compound & space group & functional & result \\
\hline
Ba6AuP3 & P21/m & r²SCAN shifted to the HSE06 gap+SOC & n(589 nm) at 3° from c 2.73; refractive index n along [010] at λ = 589 nm 3.03; refractive index at 589 nm nearly normal to the bc plane 3.32 \\
CsKCo$_2$Br$_6$ & C2/c & r²SCAN+U+rVV10 & highest spin moment in any atom-centred sphere 2.59 Bohr magnetons; mean spin-splitting energy over the uppermost 1 eV of the occupied bands 0.018 eV; mean spin splitting ⟨ΔE$_s$⟩ of the empty bands (lowest 1 eV) 0.007 eV \\